We ran PBE on O-site N (next to 1 Al and 1 Ta) in TaAlPb₂O₆ in P4/mmm (sublattice concentration 1/18) (remark: doubtful: the moment doesn't fit the electron count, so bands are partly filled on this k-mesh) and found that its total spin magnetic moment of the cell is 0.832 μ_B and its largest atomic spin magnetic moment is 0.352 μ_B.